Simulation summary

LDA run on anatase TiO2 with 1 Si for Ti in 8 formula units, (101) film at -2% biaxial strain, space group Cm, the ideal anatase cell's axes, single domain at 0 K and fixed strain (remark: the same calculation in r2SCAN+rVV10 missed its lab check) finished: smallest eigenvalue of the static dielectric tensor = 21.5, intermediate principal static dielectric constant = 30.0, largest principal component of the total (electronic + ionic) static dielectric tensor = 39.8
HSE06-D3//r²SCAN+rVV10 run on SiHMe3 adsorbed on fluorinated α-Al2O3(0001), with 15.3 bridging F per nm², non-dissociative adsorption, θ = 0.73 nm⁻² (remark: not checked against measurements) finished: E_ads (negative for stable adsorption) = -0.37 eV
ωB97X-D3(BJ) run on gaseous TaCl2⁺, triplet, cation of: tantalum dichloride finished: centre-to-ligand Ta–Cl distance = 2.198 angstrom, angle between two Ta–Cl bonds = 122 degrees
optB86b-vdW run on bilayer of WSSe (S-W-Se from the bottom) sliding from AbA BcB to AbA CaC stacking, site letters run upward through the stack, cations lowercase and anions uppercase (remark: not checked against measurements) finished: a (constrained to the monolayer lattice constant a_ML) = 3.232 angstrom, change in the electrostatic potential jump, upper minus lower vacuum = 111.1 mV, switchable 2D sheet polarization (half the size of the change in dipole per area normal to the plane) = 0.492 pC/m
transition-state theory on optB88-vdW//r²SCAN+rVV10 run on amorphous SiO₂ with 4.1 OH/nm², tricarbonyl(trimethylenemethane)ruthenium adsorbed on a full inhibitor layer of trimethoxy(propyl)silane (bound by Si(nPr)(OMe)3 + H* → SiC5H13O2* + CH4O; 2.8 per nm²), less one molecule per cell,, in-plane cell area 1.45 nm² (remark: not checked against measurements; one patch of a glass that a learned potential made; the slab has a lower form; with estimated vibrations) finished: Arrhenius parameter E_a of molecular desorption at 250 °C = 0.97 eV, log10 of the molecular desorption rate constant in s⁻¹ at 150 °C = 6.0, log10 of the molecular desorption rate constant in s⁻¹ at 250 °C = 8.2, log10 of the molecular desorption rate constant in s⁻¹ at 350 °C = 9.7
HSE06 on r²SCAN geometries run on a-In–Ga–Zn–O with cation ratio In:Ga:Zn = 2:3:1, O atom (bonded to 1 In and 2 Ga; 2.84 Å from the defect) at an O vacancy holding one H (charge +1; as H on metal; the missing O was bonded to 2 In, 1 Ga and 1 Zn; nearest metals Ga at 1.8 Å, In at 2.1 Å, Zn at 2.5 Å, In at 2.5 Å and In at 3.6 Å) (remark: such values missed their lab check; a learned potential made the glass) finished: ¹⁷O C_Q = 5.17 MHz
PBEsol on r²SCAN geometries run on CoAl (Pm-3m), slip by [001] on (110), under 2% compressive biaxial strain in the plane (remark: not checked against measurements) finished: unstable SFE with out-of-plane relaxation only = 2018 mJ/m²
r²SCAN-D4//ωB97X-D3(BJ) run on gas-phase silylation Ni(tmeda)Cl2 + Si2H6 → Ni(tmeda)(SiH3)Cl + SiH3Cl, tmeda: tetramethylethylenediamine (remark: not checked against measurements) finished: 298 K activation enthalpy for the singlet channel measured from the separated-reactant asymptote = 74.1 kJ mol⁻¹
ωB97X-D3(BJ) run on gaseous Pt(cod), name: (1,5-cyclooctadiene)platinum finished: net Hirshfeld charge on the Pt atom = 0.06 e, Hirshfeld charge on the 1,5-cyclooctadiene ligand = -0.06 e
r2SCAN run on 4H-SiC (P63mc), N on C's site next to interstitial H, 4H polytype, charge 0, Cs symmetry, local vibrational mode: the 2nd highest of 4 finished: harmonic wavenumber ν̃ = 1519 1/cm, wavenumber ν̃ in the harmonic approximation for ²H on the defect's H site = 1106 1/cm, harmonic wavenumber after ¹⁴N → ¹⁵N isotopic substitution at the defect N atom = 1517 1/cm
r²SCAN+rVV10//rev-vdW-DF2 run on reaction Ru(Me-amd)2(CO)2* → Ru(Me-amd)2(CO)* + CO* on Ru(10-15), Me-amd: N,N'-dimethylacetamidinate (remark: the same calculation in rev-vdW-DF2 missed its lab check; DFT didn't follow the whole path) finished: E_TS − E_IS, with the adsorbed reactant as initial state = 0.54 eV, transition-state energy relative to the gas-phase reactant = -5.89 eV
r²SCAN+rVV10 on r²SCAN geometries run on clean (100) surface of tungsten, one impact of a neutral 8 eV He atom, incident along the normal, on a line that passes 0.53 Å from W at the top and 1.73 Å from W 1.5 Å below the top, slab at 0 K, at the moment of the greatest force on the projectile (remark: not checked against measurements; one trajectory, not a mean) finished: potential energy relative to the slab at rest and the projectile at infinity = 6.83 eV
HSE06 run on near-interface V_O at the 4H-SiC(0001)/Al₂O₃ interface, a-Al₂O₃/4H-SiC(000-1) C-face, interface 2, 1.8 Å into the a-Al₂O₃, site bonded to 3 Al (remark: one site in one model; includes a wider rearrangement of the stack; not converged with the cell's size; a lower structure may be missing; this method missed its lab check) finished: effective correlation energy U (negative for negative-U behavior), charge state +1 = 0.24 eV
ωB97M-V/SMD//B3LYP-D4 with no outer waters run on aqueous [Ce(C2O4)(H2O)6]²⁺, square antiprismatic, singlet, ligand bound by 2 carboxyl O; ligand, in any protonation state: oxalate finished: Ce charge in Knizia's intrinsic atomic orbital scheme = 1.55 e, intrinsic atomic orbital charge on the oxalate ligand = -1.00 e, IAO group charge averaged over the water ligands = 0.24 e, maximum hydrogen IAO charge = 0.443 e
r2SCAN run on amorphous InGaZnO₄, O atom (bonded to 1 In and 2 Ga; to 1 In, 1 Ga and 1 Zn without the defect; 2.82 Å from the defect) at interstitial H (charge -1; as H on metal; nearest metals Zn at 1.7 Å, In at 2.1 Å, Zn at 2.9 Å, Ga at 3.0 Å and In at 3.2 Å) (remark: such values missed their lab check; a learned potential made the glass; usually not the lowest form at this charge; includes a lasting rearrangement of the glass) finished: ¹⁷O C_Q = 4.28 MHz, EFG asymmetry parameter η = 0.62
r2SCAN run on Σ7 (41-50)[0001] symmetric tilt grain boundary in hcp Hf (remark: a lower structure may exist; may depend on the cell's size; the boundary is a wide layer) finished: distance from the center of the largest interstitial hole to the nearest nucleus = 2.23 angstrom
rev-vdW-DF2 run on solid Cu2(C15H28N3)2 (C15H28N3 has SMILES CN(C)C(=NC1CCCCC1)[N-]C1CCCCC1), molecular crystal, space group P-1, 2 formula units per primitive cell finished: mass density = 1.325 g/cc
r²SCAN + Boltzmann transport with a constant mean free path run on V₂GaC (P6₃/mmc), r2SCAN-relaxed structure (remark: this method missed its lab check) finished: low-field ordinary Hall constant at 295 K for a field applied along the a direction (positive if hole-like) = -1.86 ×10⁻¹⁰ m³/C, ordinary Hall coefficient R_0 in the low-field limit (T = 295 K, H ∥ c, negative for electrons) = 0.683 ×10⁻¹⁰ m³/C, direction-averaged ordinary low-field Hall coefficient R_H at 295 K (negative for electrons) = -1.01 ×10⁻¹⁰ m³/C
HSE06 on r²SCAN geometries run on In-Ga-O in the amorphous phase (In:Ga at. ratio 3:1), O atom (bonded to 4 In; 3.91 Å from the defect) at interstitial H (charge -1; as a hydroxyl; nearest metals Ga at 2.5 Å, Ga at 2.5 Å, In at 2.5 Å, In at 2.6 Å and In at 2.7 Å) (remark: such values missed their lab check; a learned potential made the glass; metals trap two of the electrons, and in HSE06 such forms are almost never as stable as charge +1) finished: ¹⁷O C_Q = -1.87 MHz
r²SCAN+rVV10 run on P21/c Hf₀.₅Zr₀.₅O₂ with 6.25% of the cations replaced by Y, charge-balanced by O vacancies at 1.56% site concentration, -1% biaxial strain relative to the polar phase's (001) plane, lowest-energy orientation for this phase, one Hf₁₅Zr₁₅Y₂O₆₃ SQS cell (remark: not checked against measurements) finished: mean static relative permittivity at constant strain = 17.6, zero-frequency out-of-plane permittivity, strain-clamped, with the long axis along the film normal and an in-plane twofold axis = 15.3, orientationally averaged ε_∞ = 4.67, lowest eigenvalue of the clamped static dielectric tensor = 15.0, intermediate principal value of the clamped static dielectric tensor = 18.6, maximum principal static dielectric constant, strain-clamped = 19.2
r²SCAN+rVV10 run on single Rh atom on freestanding monolayer h-BN with one N vacancy (remark: this method missed its lab check) finished: binding energy at the most stable site, relative to the free atom (positive = bound) = 7.37 eV, E_TS (through-sheet penetration, free atom = 0) = -3.24 eV, energy at the most stable site relative to bulk Rh = -1.59 eV, saddle-point energy for Rh permeation through the sheet, relative to bulk Rh = 2.55 eV, energy of the lowest-energy site referenced to the adatom on the pristine sheet = -6.37 eV, E_TS for penetration vs. adatom on the pristine sheet = -2.24 eV
r²SCAN+rVV10 run on polar o-phase of ZrO₂ (Pca2₁), single-domain (001) epitaxial film at +3% in-plane biaxial strain, 1 ∥ long axis, 3 ∥ polarization defined relative to the fluorite phase (remark: not checked against measurements) finished: C44 = 79 GPa, C55 = 54 GPa, C66 = 86 GPa
transition-state theory on rev-vdW-DF2//r²SCAN+rVV10 run on Cu₂O(100) with 5.6 bridging OH/nm² (model of native copper oxide), reaction Ru(tmm)(CO)3 → Ru(tmm)(CO)2* + CO (Ru(tmm)(CO)3 = tricarbonyl(trimethylenemethane)ruthenium) at a full inhibitor layer of bis(dimethylamino)dimethylsilane (bound by SiMe2(NMe2)2 + H* → SiC4H12N* + C2H7N; 1.4 per nm²), less one molecule per cell,, 1.43 nm² supercell, gas pressure 10 Pa (remark: not checked against measurements; an unconfirmed saddle; with estimated vibrations) finished: Arrhenius activation energy referenced to the adsorbed state at 250 °C = 1.30 eV, log10 of the rate constant from the adsorbed state in s⁻¹ at 250 °C = 0.4, decadic logarithm of the reverse reaction rate constant, k in s⁻¹, at 250 °C = 8.4, log10 of the probability of reaction per gas-surface collision at 250 °C = -12.7
r²SCAN+rVV10 run on wurtzite-type GaN with strontium substituted on 4.17% and zirconium on 4.17% of the cation sites, stress-free, Ga₄₄Sr₂Zr₂N₄₈ SQS supercell, one configuration (remark: not checked against measurements) finished: lattice parameter a = 3.229 angstrom, cell parameter c = 5.217 angstrom